nickel stannate (R3c, rhombohedral) by r²SCAN+U -> formation enthalpy -1.65 eV/atom
Zr2PSe2 (R-3m, rhombohedral) by r²SCAN+rVV10 -> formation enthalpy -1.57 eV/atom